1. bixbyite In2O3 (Ia-3), H on O's site: r2SCAN Bader charge of the H atom in charge state +1 -0.53 e
2. GaN, germanium atom occupying a nitrogen lattice site, most stable geometry for each charge state: r2SCAN (remark: not checked against measurements) (0/+1) level relative to the valence band maximum 0.90 eV, pressure derivative of the (+1/0) level position above the valence-band maximum 1 meV/GPa, d(EC − ET)/dp, +1/0 level 34 meV/GPa
3. rs-Ga0.75Sc0.25N with 16.7 cation% Y, no applied stress, one SQS realization with cell contents Ga28Sc12Y8N48: r²SCAN+rVV10 V per cation 21.89 Å^3
4. GeOsTi (Ima2), at the r2SCAN equilibrium geometry, lattice constants ordered c < a < b: HSE06 + Boltzmann transport with a constant mean free path (remark: the same calculation in r2SCAN missed its lab check; the mean Hall coefficient's sign depends on the scattering that is assumed; so anisotropic that a polycrystal's value can lie far from the mean) 295 K Hall concentration (unsigned, from the mean Hall coefficient) 1.43 ×10²² cm⁻³, ratio of Hall mobility to mean free path (in nm) at 295 K 0.720 cm²/(V s)
5. α-cristobalite SiO2(101) with 4.9 single silanols per nm², reaction O-H* + W(NtBu)2(NMe2)2 → O-W(NtBu)2(NMe2)* + HNMe2 (first ligand exchange), 1.63 nm² cell: r²SCAN+rVV10 zero-point vibrational energy (ZPVE) correction to the barrier height, measured from the adsorbed state -0.07 eV, zero-point vibrational contribution to the energy of the activated complex, relative to the separated reactants -0.06 eV, ZPE(adsorbed state before reaction) − ZPE(separated reactants) 0.01 eV, change in zero-point energy from the separated reactants to the separated products 0.00 eV
6. Sc-substituted wurtzite GaN (41.7% cation-site substitution), (0001) film, 0% biaxial strain, Ga28Sc20N48 SQS cell, homogeneous polarization switching via the h-BN-like structure: r²SCAN+rVV10 (remark: not checked against measurements) ferroelectric switching barrier 257.7 meV per formula unit, reaction energy of polarization switching, E_final − E_initial, without dopant rearrangement -1.6 meV per formula unit
7. Re (P63/mmc), vacancy-assisted silicon migration, on the Re sublattice, in a pair with one Re vacancy: r2SCAN (remark: this method missed its lab check on differences between solutes) activation energy of diffusion with equilibrium vacancies 4.52 eV, activation energy of diffusion at a fixed vacancy concentration 1.27 eV
8. non-crystalline In-Zn oxide of metal composition In:Zn = 2:1, O atom (bonded to 3 In and 1 Zn at 1.93 to 2.30 Å), non-defective cell, melt-quench realization 2: LAK on r²SCAN geometries (remark: such values missed their lab check; a learned potential made the glass) C_Q(¹⁷O) -2.04 MHz
9. HfZrO4 (Cmmm), Gd on Hf's site, in the growth that favours it most, with chemical potentials relative to the elements of -7.92 eV for Gd and -9.21 eV for Hf: r²SCAN with HSE06 band edges (remark: the host itself is unstable; the chemical potentials are unsure; the guest's 4f shell is frozen; not checked against measurements) ΔEf(q = +1) with the Fermi energy at the VBM 2.36 eV, ΔEf(q = -1) with the Fermi energy at the VBM 2.72 eV, formation energy ΔEf with the Fermi level at the center of the bandgap 0.07 eV
10. HfCl4 adsorption on Si(100)-2×1 with a single F on each atom of every dimer, adsorbed without dissociation, 0.85/nm²: r²SCAN+rVV10 (remark: at best metastable, as a reacted form is lower in r2SCAN+rVV10) adsorbate charge state from Bader charge analysis (net charge, electron gain negative) 0.06 e, shift in the local vacuum level above the surface upon adsorption 0.06 eV
11. interstitial H near the interface of SiO2 on Si(001) under 1.5% biaxial compression, depth of 0.5 Å in amorphous SiO2 from interface 1, 1 Si neighbor(s) in charge state +1, 1 Si neighbor(s) in charge state -1: HSE06 (remark: one site in one model; one charge is only metastable; a lower state of another sort isn't counted; this method missed its lab check; includes rebonding) offset ΔQ of the potential energy minima in the configuration coordinate diagram, +1/-1 12.3 amu^½ Å
12. low-density non-crystalline InGaZnO4 (mass density 4.75 g/cm³), In atom (bonded to 5 O; 3.04 Å from the defect) at an O vacancy (charge 0; the missing O was bonded to 3 In; nearest metals In at 1.9 Å, In at 2.0 Å, In at 3.0 Å, Zn at 3.3 Å and In at 3.6 Å): LAK on r²SCAN geometries (remark: such values missed their lab check, which had only other elements; a learned potential made the glass) indium-115 quadrupolar coupling C_Q 401 MHz
13. perovskite-structured CaTiO3, (001) film, biaxial ε∥ = 0%, SG Pnma, pc axes a ≤ b, monodomain, 0 K, const. strain: r²SCAN+rVV10 with PBEsol's Born charges and ε∞ (remark: this method missed its lab check; r2SCAN+rVV10 overestimates undoped CaTiO3's permittivity) relative permittivity normal to the film between −1 and +1 MV/cm 189, out-of-plane induced polarization at 1 MV/cm 16.65 μC/cm2, energy stored per unit volume at a through-thickness field of 1 MV/cm 5.77 J/cm³
14. BC* dissociation into B* and C* on Mo(321): rev-vdW-DF2 (remark: not checked against measurements) energy change of the surface reaction, each species adsorbed on its own 0.53 eV
15. monoclinic HfO2 (P21/c), chromium atom occupying a hafnium lattice site, most stable geometry for each charge state: HSE06 (remark: not checked against measurements) (−2/−1) level relative to the valence band maximum 4.55 eV, pressure derivative of the (-1/-2) level position above the valence-band maximum 40 meV/GPa, d(EC − ET)/dp, -1/-2 level -40 meV/GPa
16. (42-61) twin grain boundary in hcp ruthenium: r²SCAN + Landauer transport (remark: this method missed its lab check) RA 0.687 fΩ m², average probability of electron reflection 50.4 %, area-normalized Landauer conductance 0.7336 ×10¹⁵ S/m²
17. bare β-Ga2O3(010), reaction Ga* + 3 CH3COOH(g) → Ga vacancy holding 3 H + Ga(CH3COO)3(g) at a top Ga atom (originally bonded to 3 O), 1.37 nm² cell: HSE06-D3(BJ)//r²SCAN+rVV10 (remark: r2SCAN+rVV10 missed its lab check on which materials etch; the surface is metastable, as it has a lower form) overall ΔE per removed atom -3.40 eV
18. amorphous Ga-Zn oxide (Ga:Zn = 5:1), H atom (of a hydroxyl; nearest O at 0.983 and 1.78 Å; its O has Ga at 1.86 Å (which has 4 O), Ga at 1.90 Å (5 O)) at interstitial H (charge +1; as a hydroxyl; nearest metals Ga at 2.4 Å, Ga at 2.6 Å, Ga at 2.6 Å, Ga at 2.8 Å and Ga at 3.4 Å): r2SCAN (remark: such values missed their lab check, which had only other elements; a learned potential made the glass; includes a lasting rearrangement of the glass) ²H quadrupole coupling C_Q (eQV_zz/h) 0.238 MHz, EFG tensor asymmetry 0.11
19. C2H4 on CH-precovered Ir(111) (7.8 CH/nm²), simulation cell of 1.03 nm² in the surface plane: rev-vdW-DF2 minimum adsorbate–surface C–Ir distance 2.14 Å, C-H bond length of the adsorbed species 1.10 Å, r(C–C) within the adsorbate 1.50 Å
20. freestanding 2H-phase WSe2 monolayer with one Se atom replaced by C under 2% in-plane biaxial tension: r²SCAN+rVV10 (remark: a lower bound, as the guest's own compounds aren't counted; not checked against measurements) neutral formation energy, W-rich, with C from graphite 2.39 eV, neutral formation energy, Se-rich, with C from graphite 3.19 eV
21. OH- and NH-terminated β-Si3N4(0001) (6.0 OH/nm², 6.0 NH/nm²), (2,4-dimethylpentadienyl)(ethylcyclopentadienyl)ruthenium adsorbed, lateral cell area: 1.50 nm²: HSE06-D3(BJ)//r²SCAN+rVV10 (remark: not checked against measurements; the slab has a lower form) E_ads of the molecule (negative = bound) -1.06 eV
22. the first transition state in the aqueous cleavage of the Si-O bond of SiF3-OSi(OH)F2 (a cluster model of SiO2) by H3PO4, 3 further explicit waters, etchant at 1 mol/L, associative path; at this point: Si-O forms and H transfer: ωB97M-V/SMD//B3LYP-D4 (remark: the vibrations don't confirm a saddle) Wiberg bond index (WBI) for the Si-O bond to the departing group 0.73, IAO net charge q(Si) of the central atom 2.10 e, charge of the departing O atom in the intrinsic atomic orbital basis -1.02 e, Wiberg bond index (WBI) for the incipient Si–O bond 0.18
23. gaseous Si(NHMe), name: (methylamido)silicon: ωB97M-V without VV10//ωB97X-D3(BJ) (remark: not checked against measurements) average static electronic dipole polarizability 9.22 Å^3
24. the gas-phase ion-pair formation e⁻ + SiMe3(OiPr) → SiMe2(OiPr)⁺ + CH3⁻ + e⁻: ωB97M-V//ωB97X-D3(BJ) (remark: not checked against measurements) 0 K thermochemical limit for the reaction 9.69 eV
25. amorphous In-Zn oxide (In:Zn = 1:5), hydroxyl's O at interstitial H (charge +1): HSE06 ΔSCF on r²SCAN geometries (remark: a learned potential made the glass; without the cell's charged background, about 0.2 eV higher per unit of positive charge; most sites include a lasting rearrangement of the glass) O 1s ⟨ΔEb⟩ over 8 sites (zero at the mean O binding energy of the film without defects) 1.81 eV, ΔBE(O 1s) relative to the O mean in the defect-free film (min of 8 sites) 1.29 eV, highest O 1s core-level shift among 8 sites, relative to the mean O 1s binding energy of the defect-free film 2.57 eV
26. lithium–sulfur neutral-atom pair in isolation, head-on approach along the lowest potential curve found, at the stated c.m. energy: scalar-relativistic ωB97M-V (remark: not checked against measurements) turning-point distance for a collision energy of 1 eV 1.426 Å, turning-point distance for a collision energy of 3 eV 1.329 Å, turning-point distance for a collision energy of 10 eV 1.125 Å, turning-point distance for a collision energy of 30 eV 0.846 Å, turning-point distance for a collision energy of 100 eV 0.584 Å, turning-point distance for a collision energy of 300 eV 0.3982 Å
27. wurtzite AlN with Sb on 8.33% of the cation sites, stress-free, one quasi-random Al44Sb4N48 cell: PBEsol (remark: not checked against measurements) a-axis length 3.151 Å, c 5.095 Å
28. amorphous 1:4:1 indium-gallium-zinc oxide, O atom (bonded to 1 In and 3 Ga; to 1 In and 2 Ga without the defect; 2.91 Å from the defect) at an O vacancy holding two H (charge 0; as two H on metals; the missing O was bonded to 3 Ga; nearest metals Ga at 1.8 Å, Ga at 2.0 Å, Ga at 2.4 Å, Ga at 2.8 Å and Zn at 3.2 Å): r2SCAN (remark: such values missed their lab check; a learned potential made the glass) C_Q(¹⁷O) 5.04 MHz, EFG tensor asymmetry 0.24
29. SiI2N(C(CH3)(NCH3))(CH3) adsorbed on the mixed Co/Si-terminated CoSi(100) surface: rev-vdW-DF2 minimum adsorbate–surface N–Co distance 1.94 Å, minimum adsorbate–surface N–Si distance 2.12 Å, minimum adsorbate–surface Si–Co distance 2.20 Å, shortest adsorbate-surface Si-Si bond length 2.64 Å, minimum adsorbate–surface I–Co distance 2.67 Å, d_max(C-N) within the adsorbate 1.49 Å
30. F substituting for one Al atom at a depth of 5.4 Å in Al-terminated Al3Ti(110), F moves off-site on relaxation: rev-vdW-DF2 signed vertical distance of F above the clean slab's top atoms -5.68 Å, off-site relaxation distance of fluorine 1.11 Å, distance between F and the closest Al atom 1.97 Å, distance between F and the closest Ti atom 2.24 Å, Bader charge on F -0.96 e, Δr_max (host atoms) 0.16 Å
31. CsCl-type RhAl(110) / about 10 Å of melt-quenched TaN / CsCl-type RhAl(110) junction, lowest-energy of 3 small samples, layers listed bottom to top, close-packed rows parallel: r2SCAN (remark: this method missed its lab check; a learned potential made the glass) minimum rigid work of separation over all cuts 2.71 J m⁻², work of separation with relaxation, at the weakest rigid cut 1.90 J m⁻², rigid work of separation (between the lower RhAl and the TaN) 2.71 J/m², rigid work of separation (between the TaN and the upper RhAl) 4.01 J/m²
32. reaction FNO2(g) + e⁻ → FNO⁺(g, loosely bound complex) + O⁻(g) + e⁻: PBE0-D3(BJ)//ωB97X-D3(BJ) (remark: not checked against measurements) 0 K thermochemical limit for the reaction 13.80 eV